Calculated properties

clinopyroxene NaMnGe2O6, point defect N(O) (4-fold site), doped with 4.17% nitrogen by hybrid DFT (HSE06) => cell parameter a 9.886 Å, cell length b 8.733 Å, unit-cell edge length c 5.600 Å, ⟨d⟩ from the doped site to its 2 NNs 1.854 Å, ΔV_atom/V_atom -0.944 %
Rb2PdCl3I(110) surface (space group Amm2), 8.2 Å slab by DFT (r2SCAN) => E_vac − E_VBM 5.39 eV
Au4Cu5Zn(010) surface (space group C2/m), 3.9 Å slab by DFT (r2SCAN) => work function Φ 4.91 eV
YPtSi (space group Pnma), point defect V(Pt) (q = 0), 24-site supercell by hybrid DFT (HSE06) => density of states N(E) averaged over approximately EF ± 0.4 eV 0.325 states/eV per atom
Ba7Al13 (space group P-3m1) by N12 => density of states N(E) averaged over approximately EF ± 0.4 eV 0.480 states/eV per atom
ZnAl2SnO6 (space group R3) by hybrid DFT (HSE06) => cell parameter a 5.016 Å, unit-cell edge length c 13.37 Å
Mo3SnS7Te (space group P3m1), vanadium-for-molybdenum substitution (site 1 of 3), 1 of 9 replaced by DFT (LDA) => density of states N(E) averaged over approximately EF ± 0.4 eV 0.171 states/eV per atom
LaScAl2 (space group Fm-3m), point defect V(Al) (q = 0), 64-site supercell by rev-vdW-DF2 => density of states N(E) averaged over approximately EF ± 0.4 eV 0.575 states/eV per atom